DFT results

crystal	symmetry	system	method	result
Sn2Se3	R-3c	(0001) surface, 6.5 Å film	PET-MAD-S 1.6 (machine-learned potential)	surface formation energy 0.09 J/m^2
YAgS2	No. 156	-	HISS	computed minimum direct energy gap 3.853 eV